Calculated properties

tungsten (W), H diffusing interstitially, path: the lowest for long-range travel
functional: r2SCAN meta-GGA
diffusion energy barrier: 0.22 eV

copper (Cu) in Fm-3m, tungsten impurity atom on the (111) facet, referenced to tungsten replacing a surface-layer copper atom in the middle of the terrace, one solute per 7.6 Å of step, on unreconstructed vicinal (332) with terraces of width 11.7 Å and close-packed B steps exposing triangular microfacets
functional: r2SCAN+rVV10 on rescaled PBEsol geometries
remark: not checked against measurements
site energy for substitution of a step-edge Cu atom: 0.58 eV
site energy of the solute embedded in the lower terrace in place of a top-layer copper atom at the step foot: -0.51 eV
site energy E$_{site}$ as an adatom attached to the step edge (bulk reference for the extra host Cu atom): 1.43 eV
E$_{site}$ (solute adatom on the terrace, μ_Cu = E$_{bulk}$ per atom): 2.42 eV